transition-state theory with Eckart tunneling on ωB97M-V//ωB97X-D3(BJ) gives the gas-phase ligand exchange Pt(CH3)3Cp + AlCl3 → Pt(CH3)3Cl + AlCpCl2 (remark: not checked against measurements; in ωB97M-V at 300 °C it's limited by the products' separation, so only an upper bound; overstated, as the saddle lies below the reactants) a log10 of the per-collision reaction probability at 100 °C in the high-pressure limit of -12.4, a log10 of the per-collision reaction probability at 200 °C in the high-pressure limit of -9.5, a log10 of the per-collision reaction probability at 300 °C in the high-pressure limit of -7.6 and a log10 of the per-collision reaction probability at 400 °C in the high-pressure limit of -6.4.

transition-state theory with Eckart tunneling on ωB97M-V//ωB97X-D3(BJ) predicts that the gas-phase abstraction Co(EtCp)2 + H → Co(cyclo[C(CHCH3)CHCHCHCH])(EtCp) + H2 (remark: not checked against measurements) has a log10 of the per-collision reaction probability at 100 °C in the high-pressure limit of -4.2, a log10 of the per-collision reaction probability at 200 °C in the high-pressure limit of -3.8, a log10 of the per-collision reaction probability at 300 °C in the high-pressure limit of -3.5 and a log10 of the per-collision reaction probability at 400 °C in the high-pressure limit of -3.3.